| compound | symmetry | method | energy of mixing from Li2SnF6 and Li2SiF6 in the P321 structure [meV/atom] |
|---|---|---|---|
| Li₆Sn₂SiF₁₈ | No. 143 | DFT-PBEsol | 5.377 |